PdAu in #10, (001) surface plane, film thickness 4.6 Å by GGA-PBEsol → surface energy per unit area 1.37 J/m²
CoPtNi in #107, (110) surface plane, film thickness 9.3 Å by r²SCAN (remark: doubtful: it includes the strain energy of another functional's geometry) → surface energy per unit area 2.22 J/m²
NiH in #225, (001) surface plane, film thickness 11.2 Å by GGA-PBE → surface energy per unit area 1.24 J/m²
MgHfTiO5 in #12, (001) surface plane, film thickness 10.1 Å by GGA-PBEsol → surface energy per unit area 1.83 J/m²
ordered In0.8Al0.2P0.6As0.4 in #160, (11-20) surface plane, film thickness 6.2 Å by GGA-PBE (remark: doubtful: it includes the strain energy of another functional's geometry) → surface energy per unit area 0.57 J/m²
MgO, (110) surface plane, film thickness 9.0 Å by GGA-PBE → surface energy per unit area 2.13 J/m²; vs measured: MgO (Fm-3m): mean surface energy = 1 J/m² (298 K, in vacuum or inert gas)
Ni3Ga in #221, (111) surface plane, film thickness 8.1 Å by WC (remark: doubtful: it includes the strain energy of another functional's geometry) → surface energy per unit area 1.89 J/m²
CdH2 in #225, (111) surface plane, film thickness 17.5 Å by r²SCAN (remark: doubtful: the cells may differ in a second way, such as a distortion that only some of them made, so their differences needn't come from the stated change) → surface energy per unit area -0.62 J/m²
In3Ga2P3As2 in R3m, (11-20) surface, 8.2 Å film by PET-OMat-S (machine-learned potential) → surface energy per unit area 0.51 J/m²
Mo2C in Pbcn, (001) surface, 7.8 Å film by PET-OMAD-S (machine-learned potential) → surface energy per unit area 3.37 J/m²
Pt, (111) surface plane, film thickness 20.6 Å by GGA-PBEsol (remark: doubtful: it includes the strain energy of another functional's geometry) → surface energy per unit area 1.96 J/m²; vs measured: Pt (Fm-3m): mean surface energy = 2.28 J/m² (solid at melting point)
CdO in P42/mnm, (100) surface, 9.2 Å film by GGA-PBEsol → surface energy per unit area 0.55 J/m²; vs measured: CdO (Fm-3m): mean surface energy = 0.5 J/m² (rough surface enthalpy from heat of dissolution of powder, heat of solution calorimetry)
C1b MnPtSb, (110) surface plane, film thickness 10.9 Å by GGA-PBEsol → surface energy per unit area 1.24 J/m²
MnNbSi2 in P21, (001) surface, 9.5 Å film by MACE-MPA-0 (machine-learned potential) → surface energy per unit area 2.13 J/m²
LiBeBO3 in P-1, (010) surface, 11.9 Å film by LAK (remark: doubtful: it includes the strain energy of another functional's geometry) → surface energy per unit area 1.44 J/m²
SnSiO4 in C2221, (110) surface, 10.2 Å film by PBE+D3 (remark: doubtful: it includes the strain energy of another functional's geometry) → surface energy per unit area 0.66 J/m²